Computed values

InAl$_4$AsPSb$_3$ [Cm, monoclinic] / HSE06 / D$_{calc}$: 4.288 g cm⁻³ / mean distance to the closest neighbouring atom: 2.535 angstrom / unit cell dimension a: 13.99 angstrom / unit cell dimension b: 4.239 angstrom / lattice constant c: 10.40 angstrom / cell angle beta (conventional cell): 119.4 °
Ba$_4$Hf$_2$ZrTiS$_{12}$ [I4mm, tetragonal] / PBEsol / D$_{calc}$: 5.002 g cm⁻³ / mean distance to the closest neighbouring atom: 2.608 angstrom / unit cell dimension a: 9.816 angstrom / lattice constant c: 9.855 angstrom / mean Ti–neighbor distance (6 nearest neighbors): 2.407 angstrom / mean Zr–neighbor distance (6 nearest neighbors): 2.485 angstrom
Ta2Ti3WRu6 [Immm] / r2SCAN / D$_{calc}$: 11.98 g cm⁻³ / mean distance to the closest neighbouring atom: 2.635 angstrom / unit cell dimension a: 4.307 angstrom / unit cell dimension b: 6.448 angstrom / lattice constant c: 12.94 angstrom / mean Ta–neighbor distance (8 nearest neighbors): 2.663 angstrom
Si$_3$Ge$_4$ [C2/m, monoclinic] / r2SCAN / D$_{calc}$: 4.134 g cm⁻³ / mean distance to the closest neighbouring atom: 2.391 angstrom / unit cell dimension a: 13.04 angstrom / unit cell dimension b: 3.934 angstrom / lattice constant c: 11.79 angstrom / cell angle beta (conventional cell): 95.78 °
Y$_4$NiPd$_2$PtAs$_4$ [Pm, monoclinic] / r2SCAN / D$_{calc}$: 7.906 g cm⁻³ / mean distance to the closest neighbouring atom: 2.617 angstrom / unit cell dimension a: 7.325 angstrom / unit cell dimension b: 4.225 angstrom / lattice constant c: 7.614 angstrom / cell angle beta (conventional cell): 90.01 °
YScAlInN$_4$ [Cm, monoclinic] / PBEsol / D$_{calc}$: 5.923 g cm⁻³ / mean distance to the closest neighbouring atom: 2.187 angstrom / unit cell dimension a: 10.67 angstrom / unit cell dimension b: 3.208 angstrom / lattice constant c: 5.509 angstrom / cell angle beta (conventional cell): 99.45 °
Cd$_4$SeSPo$_2$ [I$\bar{4}$, tetragonal] / r2SCAN / D$_{calc}$: 6.300 g cm⁻³ / mean distance to the closest neighbouring atom: 2.667 angstrom / unit cell dimension a: 6.382 angstrom / lattice constant c: 12.67 angstrom / mean S–neighbor distance (4 nearest neighbors): 2.569 angstrom / mean Se–neighbor distance (4 nearest neighbors): 2.671 angstrom
CsRbK$_2$Pt$_2$Te$_4$ [C2, monoclinic] / HSE06 / D$_{calc}$: 5.622 g cm⁻³ / mean distance to the closest neighbouring atom: 3.041 angstrom / unit cell dimension a: 9.123 angstrom / unit cell dimension b: 10.76 angstrom / lattice constant c: 8.032 angstrom / cell angle beta (conventional cell): 116.2 °
Ti2NbWCo2 [I4/mmm] / r2SCAN / D$_{calc}$: 9.457 g cm⁻³ / mean distance to the closest neighbouring atom: 2.632 angstrom / unit cell dimension a: 4.371 angstrom / lattice constant c: 18.03 angstrom / mean Ti–neighbor distance (8 nearest neighbors): 2.636 angstrom / mean Nb–neighbor distance (8 nearest neighbors): 2.688 angstrom
CoRhNi2Cu3 [P21/m] / PBEsol / D$_{calc}$: 9.829 g cm⁻³ / mean distance to the closest neighbouring atom: 2.481 angstrom / unit cell dimension a: 4.342 angstrom / unit cell dimension b: 2.537 angstrom / lattice constant c: 14.50 angstrom / cell angle beta (conventional cell): 96.23 °
KRb₄AuO₂Te [#123] / HSE06 / D$_{calc}$: 4.063 g cm⁻³ / mean distance to the closest neighbouring atom: 2.646 angstrom / unit cell dimension a: 5.705 angstrom / lattice constant c: 9.262 angstrom / mean K–neighbor distance (2 nearest neighbors): 2.631 angstrom / mean Rb–neighbor distance (2 nearest neighbors): 2.860 angstrom
Ta$_3$MoRu$_{10}$Co$_2$ [I4/mmm, tetragonal] / r2SCAN / D$_{calc}$: 13.09 g cm⁻³ / mean distance to the closest neighbouring atom: 2.685 angstrom / unit cell dimension a: 5.425 angstrom / lattice constant c: 15.23 angstrom / mean Ta–neighbor distance (12 nearest neighbors): 2.706 angstrom / mean Mo–neighbor distance (12 nearest neighbors): 2.707 angstrom
Mg$_3$ZnAg$_2$F$_{10}$ [Cm, monoclinic] / HSE06 / D$_{calc}$: 4.390 g cm⁻³ / mean distance to the closest neighbouring atom: 2.047 angstrom / unit cell dimension a: 10.39 angstrom / unit cell dimension b: 3.908 angstrom / lattice constant c: 10.13 angstrom / cell angle beta (conventional cell): 90.32 °
Al$_2$SnI$_2$Br$_4$ [P1, triclinic] / HSE06+D3 / D$_{calc}$: 3.608 g cm⁻³ / mean distance to the closest neighbouring atom: 2.479 angstrom / unit cell dimension a: 6.981 angstrom / unit cell dimension b: 7.096 angstrom / lattice constant c: 8.752 angstrom / mean nearest-neighbour distance of I: 2.634 angstrom
KAlTe2 [C2/c] / r2SCAN / D$_{calc}$: 3.579 g cm⁻³ / mean distance to the closest neighbouring atom: 2.857 angstrom / unit cell dimension a: 9.091 angstrom / unit cell dimension b: 11.46 angstrom / lattice constant c: 6.745 angstrom / cell angle beta (conventional cell): 122.0 °
Zr$_4$Cu$_2$Au$_2$AlGa$_3$ [Cmm2, orthorhombic] / r2SCAN / D$_{calc}$: 8.098 g cm⁻³ / mean distance to the closest neighbouring atom: 2.613 angstrom / unit cell dimension a: 8.628 angstrom / unit cell dimension b: 8.630 angstrom / lattice constant c: 6.180 angstrom / mean Au–neighbor distance (8 nearest neighbors): 2.699 angstrom